Formula & Space group & Theory & Result \\
\hline
Ag$_{8}$BaTe$_{6}$ & #148 & r2SCAN+rVV10 & average QTAIM atomic volume of Ag 20.2 Å³; average QTAIM atomic volume of Ba 28.5 Å³; average QTAIM atomic volume of Te 38.7 Å³ \\
Ga$_{2}$InPdSc$_{4}$ & #166 & DFT-r2SCAN & interband imaginary permittivity ε″ at 3 eV 14; interband imaginary permittivity ε″ at 5 eV 11 \\
Mo$_{5}$Li$_{12}$O$_{17}$ & #2 & r2SCAN+U & pressure derivative of the band gap -26.8 meV/GPa; calculated V(dE_g/dV) 2.67 eV; calculated direct band gap deformation potential ∂E$_{g}$,dir/∂ln V 2.66 eV; relative change in magnetic moment per unit volumetric strain, (dM/M)/(dV/V) 0.41; K 99.6 GPa \\
thallium iron trichloride & #12 & r2SCAN+U+rVV10 shifted to the HSE06 gap & direct absorption onset at α = 1 μm⁻¹ 3.73 eV; calculated energy difference ΔE (absorption onset minus band gap) 0.03 eV; direct absorption onset at α = 10 μm⁻¹ 5.32 eV; α$_{dir}$(589 nm) 0.00 per μm; ideal PCE at 0.5 μm absorber thickness (direct transitions only) 0.3 % \\
ZnNbZr$_{2}$ & #123 & DFT-r2SCAN & CIELAB lightness 77; a* coordinate in CIELAB color space 1; yellowness (b*) -3; C* value in CIELAB color space 3 \\
V$_{3}$SrTl$_{2}$F$_{12}$ & #12 & r2SCAN+U & principal component of the electric field gradient at the thallium site -10.6 ×10²¹ V/m²; EFG asymmetry parameter η at the Tl site 0.23; principal component of the electric field gradient at the strontium site -6.85 ×10²¹ V/m²; EFG asymmetry parameter η at the Sr site 0.61; abs(C$_{Q}$) for Sr 50.5 MHz; highest Sr NQR frequency 8.16 MHz \\
AmCrS$_{3}$ & #62 & DFT-r2SCAN & Cr-projected spin moment magnitude from a calculation with spin-orbit coupling 2.74 μ_B; Am-projected spin moment magnitude from a calculation with spin-orbit coupling 5.84 μ_B; S-projected spin moment magnitude from a calculation with spin-orbit coupling 0.12 μ_B; net spin moment with SOC 8.85 μB per formula unit \\
ZnCr$_{2}$C & #194 & DFT-r2SCAN & nearest-neighbour Cr–C distance 1.98 Å; nearest-neighbour Cr–Zn distance 2.69 Å \\
In$_{4}$MgCaS$_{8}$ & #160 & DFT-r2SCAN & nearest-neighbour In–S distance 2.53 Å; nearest-neighbour Mg–S distance 2.55 Å; nearest-neighbour Ca–S distance 2.61 Å \\
Pu$_{2}$ScCl$_{6}$ & #12 & r2SCAN+rVV10 & calculated electronic band gap E$_{g}$ with SOC included 0.00 eV \\
Sn$_{2}$Pt$_{9}$Zr & #123 & DFT-r2SCAN & bulk elastic modulus 225 GPa \\
In$_{6}$ZnBa & #123 & DFT-r2SCAN & density 6.69 g/cm3 \\
YRbSe$_{4}$ & #125 & r2SCAN+rVV10 & Se–Se nearest-neighbor distance 2.40 Å; nearest-neighbour Y–Se distance 2.97 Å; nearest-neighbour Rb–Se distance 3.52 Å \\
Rh3In2Sb & Cmcm & DFT-r2SCAN & rhodium 4d occupation number per atom 8.5; occupied Rh 4d band centre relative to E$_{F}$ -2.17 eV; indium 5s occupation number per atom 1.2; occupied In 5s band centre relative to E$_{F}$ -5.52 eV; indium 5p occupation number per atom 1.8; occupied In 5p band centre relative to E$_{F}$ -2.98 eV \\
Al$_{4}$La$_{10}$Ge$_{11}$ & #12 & DFT-r2SCAN & germanium 4s occupation number per atom 1.4; occupied Ge 4s band centre relative to E$_{F}$ -8.17 eV; germanium 4p occupation number per atom 2.8; occupied Ge 4p band centre relative to E$_{F}$ -2.33 eV \\
SnTiMnO$_{6}$ & #102 & DFT-HSE06 & calculated lowest direct bandgap 2.52 eV; calculated electronic band gap E$_{g}$ with SOC included 2.52 eV \\